Calculated properties

β-gallium(III) oxide, substitutional Be on the Ga site complexed with substitutional Ge on the Ga site, charge 0, on the Ga site with 4 O at 1.84 to 1.87 Å, atom: Be with 4 O at 1.64 to 1.78 Å, part of the defect; HSE06 ΔSCF on r²SCAN geometries (remark: such values missed their lab check, which had only other elements); Be 1s XPS chemical shift vs. Be on the Ga site (q = -1) 0.58 eV